DFT results

r2SCAN gives trigonal BaSi2 in P-3m1 (+3.6% shear strain between [0001] and [1-100]) an avg. NN distance rNN of 2.717 angstrom, a shortest Si–neighbor distance in the first coordination shell of 2.434 angstrom and a longest Si–X distance (X = first-shell neighbor) of 2.455 angstrom.
Stillinger-Weber (force field) predicts that CdHg2Te3 in Cmc21 has an atomic volume of 34 Å^3/atom.
AM05 predicts that Au5Co in Cmmm (remark: not the ground state; doubtful: it relaxed to a cell whose proportions differ from the given one's by over 8%) has a ΔHf of 0.2 eV per atom.
LDA predicts that Pb6S3SnTe4 in Cm has a ΔHf of -0.4 eV per atom.
HSEsol predicts that L12 AgPt3 in Pm-3m (remark: without LO-TO splitting) has a maximum zone-center phonon frequency (no LO-TO splitting) of 211 1/cm.
r2SCAN gives Ca2F6Mg in P-31m (uniaxial ε_[0001] = +3%, ε⊥ = 0) a calculated Eg^dir of 7.612 eV.
PBEsol gives Ba2Mn2FeCoP4 in C222 a DOS within ~0.4 eV of EF of 0.784 states/eV per atom, a GH of 58.62 GPa, a VRH Young's modulus of 146.0 GPa, a highest zone-center phonon frequency of the computed cell of 435.5 1/cm, an energy of mixing ΔE_mix (reference states: BaMnCoP2 and BaMnFeP2, both in space group I-4m2) of -2.249 meV atom⁻¹ and a ν_VRH of 0.245.
HSE06+D3(BJ) gives HfS3Se3Sn2 in P3m1 (remark: doubtful: it includes the strain energy of another functional's geometry) a ΔHf of -0.9 eV per atom.
HSE06 gives β-Cu2HgI4 in I-42m (-3% uniaxial strain along [001]) a ⟨ε⊥⟩ of 1.074 %.
PET-OMat-S+D3(BJ) (machine-learned potential) predicts that hexagonal Al4C4Si (under uniaxial strain of +3% in the [1-100] direction) has a lowest q = 0 optical phonon frequency ν_opt (minus sign if imaginary) of 80.47 1/cm.
HSE03 predicts that AsBa2 in I4/mmm ((100)-plane biaxial strain: +3%, cell clamped out of plane) has a calculated E_gap of 0.0 eV.
PBEsol predicts that Ti2PdAg in Fm-3m has a ΔHf of -0.2 eV per atom.
PET-OMat-S (machine-learned potential) gives Al2TaW in Pm an atomic volume of 16 Å^3/atom.
PET-OMat-S (machine-learned potential) gives AlAu4Ba2GaGe2 in C222 a K0 of 56 GPa.
PET-OMat-S (machine-learned potential) predicts that AgAl4CaGe2 in R-3m has an elastic stiffness coefficient c44 of 32.80 GPa, a ν_VRH of 0.290, a polycrystalline P-wave velocity of 5.038 km/s, a polycrystalline shear wave velocity of 2.741 km/s and an elastic-constant Debye temperature TD of 331.1 K.
HSE06 predicts that Y2CoPtB in P4/mmm has a ΔHf of -0.4 eV per atom.
PBEsol predicts that Fe4HfPd in F-43m has an elastic stiffness coefficient c44 of 116.3 GPa, a largest atomic spin magnetic moment of 1.996 μB, a ν_VRH of 0.280, a polycrystalline P-wave velocity of 5.497 km/s, a polycrystalline shear wave velocity of 3.038 km/s and an elastic-constant Debye temperature TD of 430.1 K.
PBEsol gives BaCuSe3Y in P21/m (remark: doubtful) a mh* (harmonic average over directions) of 0.735 mₑ.
HSE06 gives AgCu4Ti in F-43m (sheared by +1.5% between the [001] and [110] axes) a calculated E_gap of 0.0 eV.
LDA predicts that Al3AsBP3 in Pmm2 (remark: doubtful: it includes the strain energy of another functional's geometry) has a ΔHf of -0.4 eV per atom.
HSE06 predicts that Sc2InC in R-3m has a DOS within ~0.2 eV of EF of 0.213 states/eV per atom and a Fermi velocity averaged over the Fermi surface of 6.245 10⁵ m/s.
HISS gives AuBaGaSn2 in I4mm an atomic volume of 26 Å^3/atom.
HSE06+D3 predicts that BrIO2Y2 in P4mm (sheared by +6.75% between the [110] and [001] axes) has a calculated Eg^dir of 4.843 eV, a strain energy of 2.589 meV atom⁻¹ and a shear stress of 0.565 GPa.
HSE06 predicts that NiRhAl2 in P4/mmm (remark: without LO-TO splitting) has a maximum zone-center phonon frequency (no LO-TO splitting) of 356 1/cm.